DFT results

amorphous Ga2O3 (a-Ga2O3), O atom (neighbours Ga at 1.82 Å (which has 4 O), Ga at 1.91 Å (5 O), Ga at 1.93 Å (5 O); 2.64 Å from the defect) at an O vacancy (charge +2; the missing O was bonded to 3 Ga; nearest metals Ga at 2.6 Å, Ga at 2.8 Å, Ga at 2.8 Å, Ga at 3.0 Å and Ga at 3.2 Å) by LAK ΔSCF on r²SCAN geometries (remark: not checked against measurements; a learned potential made the glass; without the cell's charged background, about 0.2 eV higher per unit of positive charge) → ΔBE(O 1s) relative to the O mean in the defect-free film 0.31 eV
polar o-phase of HfO2 (Pca2₁), (101) film, +2% biaxial strain, homogeneous switching with exchange of the polar and spacer layers by PBEsol (remark: the same calculation in r2SCAN+rVV10 missed its lab check; another path to the same state is lower; real films switch at far lower fields) → intrinsic coercive field from the maximum slope of the switching path, forward 16.1 MV/cm, homogeneous-switching coercive field from the path's steepest slope, backward 16.0 MV/cm
SiOCH model surface of methylated a-SiO2 (2.8 Si-CH3/nm², 1.4 OH/nm²), triisobutylaluminium adsorbed, lateral cell area 1.45 nm², under 10 Pa of gas by transition-state theory on rev-vdW-DF2//r²SCAN+rVV10 (remark: not checked against measurements; crowded by its periodic images; one patch of a glass that a learned potential made; the slab may have a lower form) → log10 of the equilibrium fractional coverage by the intact molecule at 250 °C, ignoring reactions -5.6
amorphous InGaZn4O7 capped with amorphous HfO2, O atom (bonded to 3 Hf at 2.08 to 2.22 Å; 3.9 Å from the defect's centre; 1.7 Å into the amorphous HfO2 from the interface) at an O vacancy with 2 N in place of 2 O beside it (charge 0; 1.1 Å into the amorphous InGaZn4O7 from the interface) in a stack by HSE06 ΔSCF (remark: atoms' shifts narrowly missed their lab check; one small model of the interface; includes a wider rearrangement of the stack) → defect-induced shift in the O 1s binding energy of the same atom 0.00 eV
tetragonal (P42/nmc) Hf0.5Zr0.5O2 with La on 6.25% of the cation sites, Al on 6.25% of the cation sites and compensating vacancies on 3.12% of the O sites, stress-free, one quasi-random Hf14Zr14La2Al2O62 cell by LDA (remark: not checked against measurements; the tetragonal cell is distorted, and is tetragonal only on average) → ⟨ε∞⟩ 5.19
gaseous ZnCpMe, name: (cyclopentadienyl)(methyl)zinc by binary-encounter-Bethe (BEB) theory on Hartree-Fock orbitals with an ωB97M-V threshold (remark: not checked against measurements) → total ionisation cross section σ_ion for 70 eV electrons 16.3 Å², total ionisation cross section σ_ion for 100 eV electrons 16.0 Å², total ionisation cross section σ_ion for 200 eV electrons 13.0 Å², total ionisation cross section σ_ion for 500 eV electrons 7.93 Å², total ionisation cross section σ_ion for 1000 eV electrons 4.93 Å²
cubic diamond (carbon), substitutional Cu dopant (CuC), global-minimum configuration found for each charge state by HSE06 → (-/2-) double acceptor level above the valence band 4.04 eV, ∂(ε(-1/-2) − E_VBM)/∂P 3 meV/GPa, ∂(E_CBM − ε(-1/-2))/∂P 2 meV/GPa
free-standing (001) slab of monoclinic (P21/c) ZrO2 with 6 cation layers, 2 F in place of one O, substitution density 1 per 27 Å² on each surface by r²SCAN+rVV10 (remark: not checked against measurements) → average Bader charge on the cations of cation plane 1, counting inwards from the surface (mean of the two sides) 2.70 e, average Bader charge on the cations of cation plane 2, counting inwards from the surface (mean of the two sides) 2.67 e, average Bader charge on the cations of cation plane 3, counting inwards from the surface (mean of the two sides) 2.67 e